Calculated properties

formula & space group & system & method & result \\
\hline
In$_{3}$Al$_{2}$P$_{3}$Sb$_{2}$ & No. 8 & nitrogen-for-phosphorus substitution (site 3 of 3), site fraction 1/9 & DFT-LDA & calculated ε(lowest unoccupied) − ε(highest occupied) 0.000 eV \\
Ru$_{4}$Rh$_{3}$Co$_{5}$ & No. 156 & - & PET-OMat-S (machine-learned potential) & elastic stiffness constant C$_{44}$ 99.39 GPa; ν$_{VRH}$ 0.269 \\
Ta$_{3}$W$_{4}$Cr & No. 123 & (110) surface, 6.7 Å slab & DFT (PBEsol) & surface energy γ 3.3 J m-2 \\
GaAl$_{3}$P$_{2}$As$_{2}$ & No. 156 & (11$\bar{2}$0) surface, 5.9 Å slab & HISS & calculated smallest valence-to-conduction band gap at the same k-point 2.043 eV \\
ZnTaF$_{6}$ & No. 71 & - & r2SCAN meta-GGA & lattice parameter along the a axis 5.651 Å; length of lattice vector b 5.653 Å; c 7.991 Å; mass per unit volume 4.688 g/cc; average nearest-neighbour interatomic distance 1.987 Å; average distance between Ta and its 6 nearest neighbours 1.983 Å \\
Sc3Se2S & Immm & - & MACE-MPA-0 (machine-learned potential) & volume 20 Å³ per atom \\
Mn2Fe7Co & P1 & - & MACE-MPA-0 (machine-learned potential) & G$_{H}$ 80.94 GPa; Young's modulus E in the Hill approximation 205.3 GPa; highest Gamma-point phonon wavenumber of the calculated cell 248.3 cm^-1; ν$_{VRH}$ 0.269; isotropic aggregate V$_{P}$ 5.644 km s⁻¹; polycrystalline shear wave velocity 3.175 km s⁻¹ \\
scheelite CaWO$_{4}$ & - & manganese-for-calcium substitution, 12.5% Mn substitution & r²SCAN+rVV10 & total magnetic moment per cell 5 μ_B; maximum spin magnetic moment on a single atom 4.569 μ_B \\
ScAl2Si2 & P-3m1 & (0001) surface, 6.2 Å film & r2SCAN meta-GGA & work function φ 4.3 eV \\
N$_{2}$S$_{3}$Cl$_{2}$ & No. 4 & isolated sheet, 2L & r²SCAN+D4 & direction-averaged hole mass m$_{h}$ (harmonic mean) 1.924 m_e \\
MoAl & No. 129 & (100) surface, 6.4 Å slab & r2SCAN meta-GGA & surface energy γ 2.7 J m-2 \\
Zr$_{6}$GaBi$_{2}$ & No. 189 & neutral bismuth vacancy, cell size N$_{atoms}$ = 27 & DFT-LDA & D(E) averaged from about 0.4 eV below to about 0.4 eV above E$_{F}$ 0.750 states/eV per atom \\
Sc$_{4}$GaC$_{2}$Bi & No. 187 & - & PET-OMat-S (machine-learned potential) & G$_{H}$ 57.79 GPa; Young's modulus E in the Hill approximation 141.8 GPa; elastic stiffness constant C$_{11}$ 184.4 GPa; elastic stiffness constant C$_{12}$ 61.23 GPa; elastic stiffness constant C$_{13}$ 29.79 GPa; elastic stiffness constant C$_{33}$ 172.3 GPa \\
InAlP$_{2}$ & No. 122 & (110) surface, 8.0 Å slab & PET-MAD-S 1.6 (machine-learned potential) & surface energy γ 0.8 J m-2 \\
CsLi2Br3 & P-4m2 & I substituting for Br (4-fold site), 1 in 24 & DFT (PBEsol) & energy of substitution 0.6 eV \\
Ge$_{2}$HfTiO$_{6}$ & No. 160 & (11$\bar{2}$0) surface, 8.4 Å slab & DFT (PBEsol) & valence band maximum below the vacuum level 4.3 eV \\